Calculated properties

formula, functional, activation energy from the adsorbed reactant [eV]
the reaction CCHO* → HCO* + C* on Ru(0001), RPBE//rev-vdW-DF2, 0.55